Relaxed structures from a DFT study of aniline adsorbed on bare InAs(110)

They can include metastable forms and reference structures, such as a clean host or a free molecule. Learned potentials proposed many of the starting structures, and made any amorphous part.

A slab (As30C6H7In30N), relaxed in r2SCAN+rVV10 with the first 24 atoms held:
74
Lattice="12.9027 0 0 0 12.1648 0 0 0 30" pbc="T T F"
As 2.15 1.718 5.001
As 6.451 1.719 5
As 10.752 1.718 5.001
As 2.151 7.801 5
As 6.451 7.801 5
As 10.752 7.801 5
In 0 0.429 5.724
In 4.301 0.43 5.723
In 8.601 0.43 5.723
In 0 6.512 5.723
In 4.301 6.512 5.723
In 8.602 6.512 5.723
In 2.15 3.001 7.326
In 6.451 3 7.326
In 10.753 3.001 7.326
In 2.151 9.083 7.326
In 6.451 9.083 7.326
In 10.752 9.083 7.326
As 0 4.536 7.421
As 4.301 4.535 7.42
As 8.602 4.535 7.42
As 0 10.617 7.421
As 4.301 10.618 7.421
As 8.602 10.618 7.421
In 8.621 0.012 9.546
As 6.446 1.533 9.548
As 6.452 7.61 9.535
In 4.276 0.009 9.551
As 2.138 1.565 9.575
As 10.763 1.561 9.566
In 0.01 6.071 9.57
In 4.301 6.061 9.588
In 8.613 6.079 9.566
As 2.156 7.625 9.568
As 10.767 7.621 9.566
In 12.9 12.152 9.576
As 8.63 10.578 11.64
As 0.009 4.537 11.726
As 8.591 4.553 11.708
In 6.453 9.091 11.729
As 4.288 10.607 11.666
As 12.885 10.604 11.724
In 2.182 3.032 11.808
In 6.464 2.994 11.762
In 10.743 3.026 11.794
As 4.331 4.573 11.776
In 10.75 9.02 11.836
In 2.137 9.072 11.81
In 8.674 0.357 13.336
In 0.027 0.436 13.398
In 4.301 0.396 13.369
In 12.883 6.508 13.436
In 4.34 6.551 13.529
In 8.505 6.392 13.58
As 6.512 1.609 14.048
As 2.185 1.717 14.129
As 10.759 1.71 14.114
As 2.126 7.812 14.145
As 6.46 7.953 14.07
As 10.706 7.742 14.163
H 5.461 3.903 15.005
H 7.809 3.894 14.977
N 7.934 4.81 15.413
C 5.514 4.708 15.73
H 8.743 4.766 16.023
H 3.396 4.763 16.051
C 6.757 5.222 16.102
C 4.352 5.197 16.325
C 6.829 6.221 17.065
C 4.424 6.207 17.281
H 7.793 6.64 17.337
H 3.52 6.596 17.73
C 5.665 6.706 17.651
H 5.734 7.494 18.39

A slab (As30C6H7In30N), relaxed in r2SCAN+rVV10 with the first 24 atoms held:
74
Lattice="12.9027 0 0 0 12.1648 0 0 0 30" pbc="T T F"
As 2.15 1.718 5.001
As 6.451 1.719 5
As 10.752 1.718 5.001
As 2.151 7.801 5
As 6.451 7.801 5
As 10.752 7.801 5
In 0 0.429 5.724
In 4.301 0.43 5.723
In 8.601 0.43 5.723
In 0 6.512 5.723
In 4.301 6.512 5.723
In 8.602 6.512 5.723
In 2.15 3.001 7.326
In 6.451 3 7.326
In 10.753 3.001 7.326
In 2.151 9.083 7.326
In 6.451 9.083 7.326
In 10.752 9.083 7.326
As 0 4.536 7.421
As 4.301 4.535 7.42
As 8.602 4.535 7.42
As 0 10.617 7.421
As 4.301 10.618 7.421
As 8.602 10.618 7.421
As 6.452 1.528 9.535
In 4.283 6.093 9.545
In 8.628 6.09 9.55
As 6.458 7.615 9.547
As 2.136 1.539 9.566
As 10.748 1.543 9.568
In 0.004 6.071 9.577
As 2.141 7.643 9.566
As 10.765 7.647 9.575
In 8.603 12.144 9.588
In 4.29 12.161 9.568
In 12.893 12.152 9.57
As 4.274 4.495 11.639
In 6.452 3.009 11.729
As 0.02 4.522 11.724
As 8.617 4.524 11.665
As 4.314 10.636 11.709
As 12.895 10.619 11.726
In 2.154 2.937 11.836
In 10.768 2.99 11.809
In 2.161 9.108 11.794
In 6.441 9.076 11.761
In 10.722 9.114 11.808
As 8.573 10.655 11.775
In 4.229 6.438 13.335
In 0.023 0.425 13.435
In 8.603 6.476 13.369
In 12.877 6.518 13.398
In 8.566 0.467 13.529
In 4.403 0.311 13.581
As 6.392 7.688 14.047
As 10.78 1.73 14.144
As 6.447 1.872 14.071
As 2.145 7.792 14.114
As 10.719 7.799 14.128
As 2.2 1.658 14.164
H 5.103 9.975 14.974
H 7.451 9.981 14.979
N 4.984 10.891 15.411
C 7.406 10.782 15.709
H 4.179 10.85 16.027
H 9.526 10.827 16.016
C 6.168 11.298 16.093
C 8.574 11.263 16.299
C 6.106 0.127 17.062
C 8.513 0.102 17.261
H 5.146 0.547 17.343
C 7.276 0.605 17.642
H 9.421 0.486 17.707
H 7.215 1.388 18.386

A slab (As30C6H7In30N), relaxed in r2SCAN+rVV10 with the first 24 atoms held:
74
Lattice="12.9027 0 0 0 12.1648 0 0 0 30" pbc="T T F"
As 2.15 1.718 5.001
As 6.451 1.719 5
As 10.752 1.718 5.001
As 2.151 7.801 5
As 6.451 7.801 5
As 10.752 7.801 5
In 0 0.429 5.724
In 4.301 0.43 5.723
In 8.601 0.43 5.723
In 0 6.512 5.723
In 4.301 6.512 5.723
In 8.602 6.512 5.723
In 2.15 3.001 7.326
In 6.451 3 7.326
In 10.753 3.001 7.326
In 2.151 9.083 7.326
In 6.451 9.083 7.326
In 10.752 9.083 7.326
As 0 4.536 7.421
As 4.301 4.535 7.42
As 8.602 4.535 7.42
As 0 10.617 7.421
As 4.301 10.618 7.421
As 8.602 10.618 7.421
As 6.452 1.527 9.535
In 4.285 6.093 9.545
In 8.629 6.091 9.549
As 6.46 7.615 9.548
As 2.138 1.537 9.566
As 10.749 1.542 9.567
In 0.008 6.072 9.576
As 2.144 7.645 9.568
As 10.768 7.648 9.575
In 8.604 12.144 9.587
In 4.291 12.159 9.571
In 12.894 12.152 9.57
As 4.277 4.492 11.637
In 6.457 3.009 11.728
As 0.025 4.522 11.722
As 8.621 4.524 11.664
As 4.317 10.638 11.717
As 12.898 10.619 11.727
In 2.158 2.935 11.836
In 10.773 2.991 11.806
In 2.164 9.109 11.797
In 6.442 9.075 11.763
In 10.723 9.114 11.808
As 8.575 10.655 11.774
In 4.226 6.434 13.334
In 0.03 0.426 13.435
In 8.602 6.475 13.369
In 12.878 6.517 13.397
In 8.575 0.465 13.53
In 4.414 0.315 13.589
As 6.389 7.684 14.047
As 10.787 1.732 14.14
As 6.459 1.877 14.071
As 2.145 7.79 14.116
As 10.719 7.798 14.127
As 2.206 1.659 14.166
H 7.452 9.961 14.943
H 5.105 9.987 15.009
N 5.015 10.91 15.437
C 7.441 10.762 15.672
H 9.568 10.765 15.925
H 4.223 10.894 16.072
C 6.221 11.3 16.088
C 8.632 11.221 16.232
C 6.203 0.131 17.057
C 8.614 0.061 17.196
H 5.26 0.57 17.363
H 9.541 0.428 17.618
C 7.397 0.586 17.607
H 7.37 1.371 18.352

A slab (As30C6H7In30N), relaxed in r2SCAN+rVV10 with the first 24 atoms held:
74
Lattice="12.9027 0 0 0 12.1648 0 0 0 30" pbc="T T F"
As 2.15 1.718 5.001
As 6.451 1.719 5
As 10.752 1.718 5.001
As 2.151 7.801 5
As 6.451 7.801 5
As 10.752 7.801 5
In 0 0.429 5.724
In 4.301 0.43 5.723
In 8.601 0.43 5.723
In 0 6.512 5.723
In 4.301 6.512 5.723
In 8.602 6.512 5.723
In 2.15 3.001 7.326
In 6.451 3 7.326
In 10.753 3.001 7.326
In 2.151 9.083 7.326
In 6.451 9.083 7.326
In 10.752 9.083 7.326
As 0 4.536 7.421
As 4.301 4.535 7.42
As 8.602 4.535 7.42
As 0 10.617 7.421
As 4.301 10.618 7.421
As 8.602 10.618 7.421
In 4.33 0.01 9.55
In 12.889 0.011 9.546
As 2.16 1.533 9.548
As 2.153 7.61 9.535
As 6.47 1.565 9.575
As 10.748 1.563 9.568
In 4.304 6.061 9.586
In 8.595 6.069 9.569
In 12.895 6.076 9.571
As 6.45 7.624 9.567
As 10.742 7.619 9.566
In 8.612 12.154 9.576
As 12.882 10.575 11.638
As 8.601 4.536 11.727
As 0.02 4.556 11.718
In 2.159 9.091 11.729
As 4.323 10.607 11.664
As 8.63 10.604 11.722
In 2.144 2.992 11.764
In 6.426 3.032 11.807
In 10.77 3.027 11.798
As 4.277 4.572 11.772
In 10.763 9.017 11.836
In 6.476 9.073 11.805
In 12.832 0.351 13.334
In 4.305 0.393 13.369
In 8.581 0.434 13.397
In 8.637 6.509 13.435
In 4.281 6.546 13.529
In 0.121 6.398 13.591
As 2.092 1.601 14.047
As 6.422 1.715 14.127
As 10.751 1.707 14.116
As 6.492 7.815 14.139
As 2.165 7.959 14.072
As 10.814 7.741 14.166
H 3.171 3.879 14.933
H 0.823 3.903 15.006
N 0.733 4.825 15.437
C 3.16 4.678 15.666
H 5.288 4.679 15.916
H 12.846 4.806 16.075
C 1.941 5.213 16.085
C 4.352 5.134 16.225
C 1.925 6.205 17.058
C 4.336 6.135 17.194
H 0.982 6.643 17.368
H 5.263 6.501 17.616
C 3.119 6.659 17.608
H 3.093 7.441 18.356
